Calculated properties

orthorhombic La2TiO5, under uniaxial strain of -3% in the [100] direction, other dimensions fixed by PET-OMat-S (machine-learned potential) → E_strained − E_unstrained 7.231 meV per atom, uniaxial tensile stress (negative in compression) -4.944 GPa
Pb6S3SeTe2 (#12), +1% biaxial strain parallel to (100), zero out-of-plane strain by PBE → E_strained − E_unstrained 2.007 meV per atom, mean biaxial stress (tension positive) 1.040 GPa
W4Ag3 (Fmm2), -4.5% uniaxial strain along [001], other dimensions held by r²SCAN (remark: doubtful) → E_strained − E_unstrained 34.14 meV per atom
rutile tin dioxide, (001) plane strained biaxially by -0.8% by PET-MAD-S 1.6 (machine-learned potential) → E_strained − E_unstrained 1.560 meV per atom, mean biaxial stress (tension positive) -2.618 GPa
1T-palladium ditelluride, sheared by +2.25% between the [1-100] and [0001] axes by PET-OMAD-S (machine-learned potential) → E_strained − E_unstrained 1.149 meV per atom, shearing stress (τ) 0.675 GPa
PbSi4Ge5 (#119), (001) plane strained biaxially by +2% by PET-OMAD-S (machine-learned potential) → E_strained − E_unstrained 5.283 meV per atom, mean biaxial stress (tension positive) 1.792 GPa
TiMoRe2 (Fm-3m), -2% biaxial strain in the (110) plane by PET-OMat-S (machine-learned potential) → E_strained − E_unstrained 19.22 meV per atom, mean biaxial stress (tension positive) -10.47 GPa
rock-salt lanthanum arsenide (#225), -1.5% biaxial strain parallel to (110), zero out-of-plane strain by PBE+D4 → E_strained − E_unstrained 7.146 meV per atom, mean biaxial stress (tension positive) -2.701 GPa
Ge3Si3N8 (#6), +0.5% uniaxial deformation along [100] by PBE → E_strained − E_unstrained 0.211 meV per atom, uniaxial tensile stress (negative in compression) 1.258 GPa
silicon (#12), (001) plane strained biaxially by -0.8% by PBE → E_strained − E_unstrained 1.335 meV per atom, mean biaxial stress (tension positive) -1.268 GPa
GeSi2 (#8), +2% uniaxial deformation along [100] by PET-MAD-S 1.6 (machine-learned potential) → E_strained − E_unstrained 3.440 meV per atom, uniaxial tensile stress (negative in compression) 2.670 GPa
hexagonal LiO (P63/mmc), -0.75% biaxial strain in the (0001) plane by PET-OMat-S (machine-learned potential) → E_strained − E_unstrained 0.660 meV per atom, mean biaxial stress (tension positive) -1.746 GPa